Calculated properties

hexagonal AlAg (P-6m2, no. 187), (0001)-plane biaxial strain: +1.6%, cell clamped out of plane | LDA | N(E) within ~0.2 eV of E_F 0.254 states/eV per atom | mean Fermi velocity ⟨v_F⟩ 9.719 10⁵ m/s | energy relative to the unstrained structure 5.740 meV atom⁻¹ | direction-averaged in-plane stress σ_ip (positive for tension) 3.417 GPa
rhombohedral MoCrC2 (R-3m, no. 166) | PBE | formation enthalpy 0.09 eV atom⁻¹
Y2O2Se (P-3m1), -1% uniaxial strain along [0001] | PBE | direction-averaged hole mass m_h (harmonic mean) 0.679 m_0 | energy relative to the unstrained structure 0.887 meV atom⁻¹ | σ (uniaxial, tension positive) -1.544 GPa
tetragonal Co2RuTa (P4/mmm, no. 123) | PBE | lattice parameter a 3.739 Å | c lattice constant 3.715 Å | density ρ 12.79 g/cm³ | mean nearest-neighbour (NN) spacing 2.635 Å | shortest Ru–neighbor distance in the first coordination shell 2.635 Å | maximum first-shell bond length around ruthenium 2.644 Å